First-principles data

formula	case	theory	remark	ε<sub>vert</sub>(0 → -1) − E<sub>VBM</sub> of 4H-SiC [eV]	relaxation energy after the vertical transition from charge 0 to -1 [eV]	ε<sub>vert</sub>(-1 → 0) − E<sub>VBM</sub> of 4H-SiC [eV]	relaxation energy after the vertical transition from charge -1 to 0 [eV]	ΔQ (0/-1) [amu^½ Å]
carbon vacancy close to the interface between a SiO<sub>2</sub> overlayer and 4H-SiC(1-100)	in 4H-SiC, 2.0 Å from interface 1, site coordinated by 4 Si	hybrid DFT (HSE06)	one site in one model; a metastable level; this method missed its lab check	3.52	0.62	2.08	0.81	3.3